Q: What does r2SCAN meta-GGA give for Zn2ZrTiN4 (space group Pm)?
A: The calculated least direct gap is 1.87 eV.